DFT results

| formula | system | method | remark | log10 of the desorption rate constant of the gaseous product in s⁻¹ at 250 °C | log10 of the reactive sticking coefficient at 250 °C |
|---|---|---|---|---|---|
| a-SiO₂ slab with 4.1 surface OH per nm² | reaction [C4H10O2Si]H* + Ru(EtCp)2 → [C4H10O2Si]Ru(EtCp)* + EtCpH (Ru(EtCp)2 = bis(ethylcyclopentadienyl)ruthenium) at a full inhibitor layer of butyltrihydroxysilane (bound by Si(nBu)(OH)3 + H* → SiC4H11O2* + H2O; 2.8 per nm²), 1.45 nm² supercell, gas pressure 10 Pa | transition-state theory on r2SCAN+rVV10 | not checked against measurements; one patch of a glass that a learned potential made; the slab has a lower form; with estimated vibrations | 6.4 | -18.9 |